First-principles data

monoclinic B₄N₃P [#6] | PBEsol+D3(BJ) | mean electron effective mass: 0.43 electron masses
orthorhombic Pb₃SeTe₂ [#71], +1% biaxial strain parallel to (001) | BEEF-vdW | energy relative to the unstrained cell: 1.555 meV/atom | mean in-plane stress, positive in tension: 0.718 GPa
tetragonal Cs₂AlCl₅ [#123] | PBEsol+D3(BJ) | volume: 30 Å³ per atom
monoclinic CdBeSe₂ [#8], at the lattice parameters of MgBeSe₂ | HSE06 hybrid DFT | calculated smallest direct gap: 2.672 eV
trigonal CaSr₂Sb₂ [#164] | DFT (PBEsol) | formation energy: -1.0 eV per atom
FeSi-type PdAl, +1% biaxial strain parallel to (001) | r2SCAN meta-GGA (remark: without LO-TO splitting) | highest zone-center phonon frequency: 336 cm⁻¹
orthorhombic HfIrCu [#63], -1.5% biaxial strain parallel to (010) | PET-MAD-S 1.6 (machine-learned potential) | lowest optical phonon at the zone centre (negative if imaginary): 87.08 cm⁻¹
SnPb3STeSe2 [Pmm2], -1% uniaxial strain along [100] | r2SCAN meta-GGA | lowest optical phonon at the zone centre (negative if imaginary): -31.01 cm⁻¹